Computed values

Compound  Space group  System  Functional  Remark  Result
O vacancy near the amorphous Al$_2$O$_3$/amorphous InGa$_3$Zn$_2$O$_8$ interface  -  distance to interface 1 = 0.3 Å, in a-InGa$_3$Zn$_2$O$_8$, neighbors 1 × Al, 1 × Ga, 1 × Zn, E$_F$ − E$_{VBM}$(a-InGa$_3$Zn$_2$O$_8$) = 0, μ from the O$_2$ molecule  HSE06  one site in one model; not converged with the cell's size; not checked against measurements  defect formation energy in charge state +1 1.17 eV
P–O bond cleavage in PO(OH)$_2$-OPO(OH)$_2$ (phosphosilicate glass model cluster) via acidic hydrolysis with aqueous H$_3$O⁺  -  associative attack at 1 molar etchant, with 3 more water molecules included explicitly  ωB97M-V/C-PCM//B3LYP-D4  this method missed its lab check; probably too high, as the hydronium must stay beside the bond  Gibbs energy of activation at 25 °C taken as the largest increase from the reactants or any preceding minimum 78.5 kJ/mol; common logarithm of the transition-state theory (TST) rate per bond per second in 1 molar etchant at 25 °C -1.0
clean (100)-oriented TiN surface  -  H2 adsorbed on a full inhibitor layer of ethanol (bound by EtOH → C2H5O* + ½ H2; 6.7 per nm²), 1.78 nm² surface unit cell, gas-phase pressure of 10 Pa  transition-state theory on optB88-vdW//r2SCAN+rVV10  r2SCAN+rVV10 missed its lab check on layers' densities and losses  log10 θ$_{mol}$,eq (fractional, non-reactive) at 250 °C -11.2
otherwise H-covered Si(001)-2×1  -  band of the scissor of NH2 bonded to Ge (one mode per cell) at the reacting site after the step NH3(g) → NH2* + H* (at the two atoms of one dimer (bare Ge and bare Ge)), 2.4 nm² cell  r2SCAN+rVV10  the product may have lower forms  harmonic frequency 1549 cm^-1; vibrational wavenumber in the harmonic approximation with hydrogen exchanged for deuterium 1143 cm^-1
three-coordinated Si defect (2 × N, 1 × O neighbors) near the interface of Si(001) with Si$_4$O$_5$N$_2$  -  4.1 Å into the amorphous Si4O5N2 from interface 1, total charge 0, reaction: Si-H → bare Si + H on a nearby anion  HSE06  one path at one site in one model; an end point may not be fully relaxed; the path dips below its start; not checked against measurements  total-energy change from initial to final state 0.34 eV
the reaction Ir(CH2CHCH2)3* + H* → Ir(CH2CHCH2)2* + CH3CHCH2* on Al/Ir-terminated IrAl(110)  -  -  harmonic transition-state theory on r2SCAN+rVV10//rev-vdW-DF2  the same calculation in rev-vdW-DF2 missed its lab check on barriers; only an estimate, as no saddle converged  log10 of the site-normalized forward rate constant in s⁻¹ at unit coverages, 200 °C 4.2; log10 of the site-normalized forward rate constant in s⁻¹ at unit coverages, 300 °C 5.8; log10 of the site-normalized forward rate constant in s⁻¹ at unit coverages, 400 °C 6.9
amorphous phase of AlN  -  one Kr atom, one cell's bottleneck, TS, ring atoms: 6 Al + 6 N, center to nearest atom of undisturbed glass: 1.61 Å, shortest contact: Kr–Al 2.47 Å  r2SCAN+rVV10  a learned potential made the glass; bonds of the glass change; a lower path may be missing  highest harmonic frequency from the guest-only partial Hessian 220 cm^-1; harmonic wavenumber ν̃ of the 2nd highest guest mode in a rigid glass matrix 200 cm^-1
gas-phase EI fragmentation pathway ZrCl(NH$_2$)$_2$ + e⁻ → [ZrCl(NH$_2$)]⁺ + NH$_2$ + 2e⁻  -  -  PBE0-D3(BJ)//ωB97X-D3(BJ)  not checked against measurements  thermodynamic energy threshold E$_{thr}$ at 0 K 11.00 eV
N_O in amorphous Ga-Zn oxide (Ga:Zn = 1:1)  -  on a host O site, original nearest neighbours Ga (1.83 Å), Ga (1.84 Å) and Zn (1.98 Å)  DD-PBE0  a learned potential made the glass; not checked against measurements, and a related check on crystals missed; a single hole may be bound too weakly; one site in one model  effective two-electron correlation energy (U_eff) 1.36 eV
NMe3 adsorbed on a free monolayer of MoS2  -  coverage 0.72 per nm², intact  r2SCAN+rVV10  -  q$_{ads}$ (Bader, net) 0.03 e; vacuum energy level shift on adsorption -0.32 eV
octafluorocyclobutane adsorbed on amorphous Al2O3 with 7.2 OH per nm²  -  molecularly adsorbed at 0.90 per nm²  HSE06-D3//r2SCAN+rVV10  not checked against measurements; one small patch, and a learned potential made the glass; the surface is metastable, as it has a lower form; a bond of the surface opens  electronic adsorption energy ΔE$_{ads}$, exothermic negative -0.59 eV
isolated P⁰–Sb⁰ atom pair  -  lowest state found, E(AB) − E(A) − E(B)  scalar-relativistic CCSD(T)  not checked against measurements  E$_{int}$ at R = 0.7 Å 509.5 eV; E$_{int}$ at R = 0.8 Å 309.0 eV; E$_{int}$ at R = 0.9 Å 193.2 eV; E$_{int}$ at R = 1 Å 125.2 eV; E$_{int}$ at R = 1.1 Å 83.29 eV; E$_{int}$ at R = 1.2 Å 55.88 eV
InGaZnO$_4$ in a low-density amorphous state at 4.75 g/cm³  -  Ga atom (with a share of the trapped electrons; neighbours O at 1.82, 1.91 and 2.03 Å; nearest metal Zn at 2.49 Å; 2.35 Å from the defect) at an O vacancy (charge 0; the missing O was bonded to 2 Ga and 1 Zn; nearest metals Ga at 2.1 Å, Ga at 2.4 Å, Zn at 2.6 Å, In at 3.6 Å and In at 3.6 Å)  r2SCAN ΔSCF  not checked against measurements; a learned potential made the glass  Ga 2p chemical shift in binding energy, referenced to the average of all Ga sites in the defect-free film -0.04 eV
ZnI2  I41/acd  -  rev-vdW-DF2  not checked against measurements  harmonic-phonon reaction enthalpy for formation from solid Zn and I2 gas (298 K, 1 bar) -0.834 eV/atom
a-InGaZnO (In:Ga:Zn = 1:1:4)  -  O atom (bonded to 3 In and 1 Zn; 3.87 Å from the defect) at interstitial H (charge -1; as H on metal; nearest metals In at 1.8 Å, Ga at 2.4 Å, Zn at 2.6 Å, Zn at 2.7 Å and Ga at 3.3 Å)  LAK on r2SCAN geometries  such values missed their lab check; a learned potential made the glass; usually not the lowest form at this charge  ¹⁷O NMR quadrupolar coupling parameter C_Q 2.11 MHz
N_O in amorphous In-Ga-Zn-O (In:Ga:Zn = 2:3:1)  -  site-averaged (n = 3), host O bonded to 2 In and 2 Ga before substitution  HSE06  a learned potential made the glass; not checked against measurements, and a related check on crystals missed; a single hole may be bound too weakly  effective two-electron correlation energy (U_eff) -0.51 eV